{"formula": "cristobalite-type BPO4", "xc": "HSE06@PBE", "computed lowest direct bandgap [eV]": 9.792}